Simulation summary

| compound | space group | system | method | calculated band gap [eV] |
|---|---|---|---|---|
| ZrPdSn | Pnma | (010) surface, 6.8 Å film | GGA-PBEsol | 0.0 |
| HfGeSi₂O₈ | Cmm2 | - | r²SCAN | 3.5 |
| Cs2RbAsF6 | Fm-3m | (110) surface, 13.3 Å film | HSE06 | 5.1 |
| anticotunnite cesium sulfide(110) | - | slab thickness = 13.5 Å | LDA | 1.4 |
| Ta₄WSe₁₀ | Cm | - | MS-B86bl | 0.0 |
| Mg₃ZnS₃Te | Pmm2 | - | HSE06 | 2.3 |
| YCoSn | Pnma | - | LDA | 0.0 |
| Y₂SbTe(110) | P4/mmm | slab thickness = 15.3 Å | HSE06 | 0.0 |